bare Ru(0001) surface, band of the C-C stretch of CH bonded to two C and Ru (the 2nd highest in wavenumber of 4 such; one mode per cell) at the reacting site after the step aniline → NHPh* + H* (aniline dissociates at a bond to H), 1.0 nm² per periodic cell
functional: r²SCAN+rVV10
remark: the product may have lower forms
⟨d⟩ of the stretching bonds: 1.443 Å
longitudinal Cartesian force constant between the bonded atoms: 24.6 eV/Å²
share of the assigned vibration in the band: 75 %

monoclinic HfO2 (P21/c), Zr on Hf's site, charge -1, spin 1/2, about C1 symmetry
functional: PBEsol on HSE06 geometries
total net spin on hafnium atoms: 0.34 electrons
total net spin on oxygen atoms: 0.34 electrons
total net spin on zirconium atoms: 0.32 electrons